Formula & System & Theory & Remark & Dipole moment [D] \\
\hline
gaseous NiH(SH)(CO)3 & - & ωB97X-D3(BJ) & a species has a lower, rearranged form & 2.75 \\
gaseous Mo((CH3)3CNH)(N(CH3)2)3 & - & ωB97X-D3(BJ) & - & 0.17 \\
gaseous Pt(HCOO)(CH3)(CO)2 & - & ωB97X-D3(BJ) & - & 2.38 \\
gaseous W(OH)Br4 & - & ωB97X-D3(BJ) & - & 1.59 \\
gaseous NbH(O)Cp2 & - & ωB97X-D3(BJ) & - & 3.45 \\
gaseous PtH(SH)Cl2(CO) & - & ωB97X-D3(BJ) & a species has a lower, rearranged form & 2.63 \\
gaseous Ta(OH)2F3 & - & ωB97X-D3(BJ) & - & 1.95 \\
gaseous V(vinyl)4 & name: tetravinylvanadium & ωB97M-V without VV10//ωB97X-D3(BJ) & - & 0.00 \\
gaseous In(SiHClF)F2 & - & ωB97X-D3(BJ) & - & 3.82 \\
gaseous Ta(NH2NH)(CO)4 & - & ωB97X-D3(BJ) & - & 6.46 \\